Calculated properties

| Crystal | Space group | Functional | Result | experimental value |
|---|---|---|---|---|
| rhombohedral YCe3Li4Se8 | R-3m | r²SCAN | magnetisation 0.088 T | - |
| Ag3PuI2Cl6 | C2/m | r2SCAN+U | magnetisation 0.10 T; spin polarisation at Fermi level 44 % | - |
| CsK2CeI6 | R3 | r2SCAN+U | magnetisation 0.022 T | - |
| orthorhombic AmFr2O3 | Cmc2_1 | r²SCAN | magnetisation 0.39 T | - |
| hexagonal Ir2CrTiB2 | P-62m | r²SCAN | magnetisation 0.12 T; spin polarisation at Fermi level -21 % | Ir2CrTiB2 (phase not stated): saturation moment per atom = 0.0083 μB (2 K, at 5 T) |
| tetragonal Cu2PtPd6 | P4_2/mnm | r²SCAN | magnetisation 0.19 T; spin polarisation at Fermi level -34 % | - |
| TlIn2UI6 | R3 | r2SCAN+U | magnetisation 0.072 T | - |
| CoSn2 | C2/m | r²SCAN | magnetisation 0.18 T; spin polarisation at Fermi level -11 % | - |
| Cu3FeSe4 | Pmn21 | r²SCAN | magnetisation 0.22 T; spin polarisation at Fermi level 75 % | - |
| monoclinic MoLiKCl6 | Cc | r2SCAN+U+rVV10 | magnetisation 0.098 T | - |
| orthorhombic PtRhNiMn | Pmmm | r²SCAN | magnetisation 0.28 T; spin polarisation at Fermi level -30 % | - |
| rhombohedral SnAlPd4Mn2 | R-3m | r²SCAN | magnetisation 0.84 T; spin polarisation at Fermi level 2 % | - |
| monoclinic IrNi2Fe2 | C2/m | r²SCAN | magnetisation 1.59 T; spin polarisation at Fermi level -40 % | - |
| Tl2LaCu3F12 | P-1 | r2SCAN+U | magnetisation 0.088 T | - |
| tetragonal Cd3CuRb4F12 | I4/mmm | r2SCAN+U | magnetisation 0.036 T | - |
| orthorhombic Am3AlS6 | Cmc2_1 | r²SCAN | magnetisation 0.87 T; spin polarisation at Fermi level 100 % | - |